r2SCAN on HSE06 geometries predicts that Al on Zr's site next to interstitial H in monoclinic ZrO2 (space group P21/c) (charge -1, spin 1/2, about C1 symmetry, nucleus: Zr with 7 O at 2.08 to 2.41 Å, with the most spin) (remark: hardly checked against measurements for such a metal; this charge is never the stable one; the orbital term is left out, and may be large; the isotropic part lacks core polarization; in a test radical the isotropic part was over 25% off the all-electron value) has a ⁹¹Zr anisotropic hyperfine coupling constant b (A∥ = a + 2b) of -8.12 MHz.

PBEsol on HSE06 geometries predicts that a complex of an aluminum substitutional on hafnium and a nitrogen substitutional on oxygen in ordered Hf0.5Zr0.5O2 (space group Pc) (polar orthorhombic phase, Hf and Zr in alternate (001) planes, charge +1, spin 1/2, on the O site with 2 Hf and 1 Zr at a mean 2.11 Å, about C1 symmetry, nucleus: Zr with 7 O at 2.04 to 2.30 Å, 3.08 Å from the atom with the most spin) (remark: the isotropic part lacks core polarization) has a ⁹¹Zr anisotropic hyperfine coupling constant b (A∥ = a + 2b) of -3.09 MHz.